Calculated properties

wurtzite ZnO, copper substitutional on zinc next to a tin substitutional on zinc, charge +2, spin 1/2, about C1 symmetry, nucleus: Zn with 4 O at 1.93 to 2.06 Å, 3.32 Å from the atom with the most spin | hybrid DFT (HSE06) (remark: the isotropic part lacks core polarization) | isotropic hyperfine coupling constant of ⁶⁷Zn -1.69 MHz | axial hyperfine parameter b(⁶⁷Zn) (where A∥ = a + 2b) 0.30 MHz